Computed values

## Au₅GeBi (P4/mmm)
r2SCAN results
per-atom electron population of the occupied Bi(6s) states: 1.9
DOS-weighted average of E − EF over occupied Bi 6s states: -11.07 eV
per-atom electron population of the occupied Bi(6p) states: 3.3
DOS-weighted average of E − EF over occupied Bi 6p states: -3.46 eV

## Ca₂ZnBiAs (P2₁/m)
r²SCAN+rVV10 results
mean Bader charge on calcium atoms: 1.43 e
mean Bader charge on zinc atoms: 0.08 e
mean Bader charge on bismuth atoms: -1.28 e
mean Bader charge on arsenic atoms: -1.67 e

## Rb₂PtNpO₆ (I4/mmm), neptunium-237 Mössbauer spectra
r2SCAN results
Np Mössbauer isomer shift with respect to NpAl₂: -68 mm/s

## Ti₅B₆ (Cmmm)
r2SCAN results
CIE L*: 74
a* coordinate in CIELAB color space: 1
yellowness (b*): -1
CIELAB chroma: 1

## SrY₂H₈ (Immm)
r2SCAN results
mh* along a: 0.17 mₑ
hole mass along the b-axis: 0.23 mₑ
hole effective mass along the c axis: 0.67 mₑ

## Pt₅SnP (P4/mmm)
r2SCAN results
imaginary part of the interband dielectric function at 0.5 eV: 20
imaginary part of the interband dielectric function at 0.75 eV: 36
imaginary part of the interband dielectric function at 1 eV: 28
imaginary part of the interband dielectric function at 1.25 eV: 28
imaginary part of the interband dielectric function at 1.5 eV: 29
imaginary part of the interband dielectric function at 2 eV: 21

## Ca2BiTaO6 (Cmc21)
r²SCAN shifted to the HSE06 gap + spin-orbit coupling results
refractive index along the a axis at 589 nm: 2.03
refractive index nb at 589 nm: 1.97
refractive index along the c axis at 589 nm: 2.08

## Ba₂TiIrO₆ (Fm-3m)
r2SCAN results
distance between the nearest titanium and oxygen atoms: 1.98 Å
distance between the nearest iridium and oxygen atoms: 2.02 Å
distance between the nearest barium and oxygen atoms: 2.83 Å

## Mn₃Rh₃Se₈ (R-3m)
r2SCAN results
per-atom electron population of the occupied Mn(3d) states: 5.3
DOS-weighted average of E − EF over occupied Mn 3d states: -3.51 eV
per-atom electron population of the occupied Rh(4d) states: 8.0
DOS-weighted average of E − EF over occupied Rh 4d states: -2.85 eV
per-atom electron population of the occupied Se(4p) states: 4.6
DOS-weighted average of E − EF over occupied Se 4p states: -3.73 eV

## SrCa₆O(PO₄)₄ (R-3m)
r2SCAN results
magnitude of the Ca quadrupole coupling constant: 2.58 MHz
highest ν_NQR(Ca): 0.538 MHz

## Cd₂B₂O₅ (P-1)
r2SCAN results
electron effective mass m*: 0.44 mₑ

## LiI (Fm-3m)
r²SCAN+rVV10 results
electron effective mass m*: 0.57 mₑ